Calculated properties

crystal; symmetry; method; formation energy [eV/atom]; experiment
cubic NaPrTe₂; Fd3̄m; r2SCAN+rVV10; -1.6; -
orthorhombic Ni₅Mn₂O₈; Immm; r2SCAN+U; -1.5; -
hexagonal TiBeGa; P6₃/mmc; DFT (r2SCAN); -0.4; -
trigonal Ti₃Te₂O₁₂; P3̄1c; DFT (r2SCAN); -2.2; -
Mo2SiO4; Fddd; r2SCAN+U; -2.1; -
rhombohedral Li₂Ni₃₁O₃₂; R3̄m; DFT (r2SCAN); -1.2; -
triclinic Mg₁₃Cd₇Zn₁₄SnSe₃₅; P1; hybrid DFT (HSE06); -1.0; -
SnTe; P63mc; r2SCAN+rVV10; -0.1; SnTe (Fm-3m): formation enthalpy = -14.5 kcal/mol, or -0.314 eV/atom (298 K)
monoclinic NaCaSn₃GeAs₄; Pm; r2SCAN+rVV10; -0.5; -
rhombohedral HfTi₂VO₆; R3; DFT (r2SCAN); -3.1; -
KSi2P3; P-4m2; DFT (r2SCAN); -0.3; -
rhombohedral Na₂Ba₃HgPo₂Te₂; R3̄m; r2SCAN+rVV10; -1.5; -